First-principles data

| formula | space group | system | functional | remark | result |
|---|---|---|---|---|---|
| BN0.875P0.125 | P63/mmc, No. 194 | configurationally random alloy | r2SCAN+rVV10 | The cell didn't keep the structure that is given, since its atoms moved up to 1.7 Å from their sites, so its values are those of a distorted form | average B–N bond length 1.45 Å; average B–P bond length 1.88 Å |
| Cs3Tb2DyS6 | C2/m, No. 12 | Tb antisite on the Dy site (Tb_Dy), in the growth that favours it most | r2SCAN+rVV10 with HSE06 band edges | - | formation energy (E_F = E_g/2) -0.01 eV |
| NaCl-type gallium mononitride(311) surface | - | terminated by half a plane of N, with Ga beneath | r2SCAN | - | surface energy 1.30 J m-2 |
| YScO3 | Ibca | O vacancy, site 16f at 0.12 0.11 0.16 | HSE06 | further charges may be stable | trap level E_t − E_v (+2/+1) 3.35 eV; trap depth E_c − E_t (+2/+1) 2.29 eV; trap level E_t − E_v (+1/0) 4.22 eV; donor ionization energy (+1/0) 1.41 eV; acceptor ionization energy (0/-1) 5.23 eV; trap depth E_c − E_t (0/-1) 0.41 eV |